Calculated properties

Al2CrO11V2 [P1, no. 1] by r2SCAN => E_form -2.5 eV atom⁻¹